[PBEsol] monoclinic ZnPt2Si (P21/m): mean distance between the zinc site and the 8 closest atoms = 2.676 Å